monoclinic RhAsS4 (C2/m)
functional: r2SCAN+rVV10
shear modulus: 32.0 GPa
Young's modulus: 78.3 GPa
Poisson ratio: 0.22
density: 4.40 g/cm³
hydrostatic bulk modulus: 31.4 GPa
universal anisotropy index: 7.3

trigonal YK3As2O6 (P-3m1)
functional: r2SCAN
nearest neighbours (As–O): 1.76 Å
nearest neighbours (Y–O): 2.25 Å
nearest neighbours (K–O): 2.83 Å

monoclinic RhAcF7 (P21)
functional: r2SCAN
energy above hull: 0.0 meV/atom
cohesive energy: 4.64 eV/atom
density: 5.38 g/cm³
formation energy with spin-orbit coupling: -2.964 eV/atom

monoclinic Au5PdBa12 (C2/m)
functional: r2SCAN+rVV10
net spin moment (with spin-orbit coupling): 0.46 μB per formula unit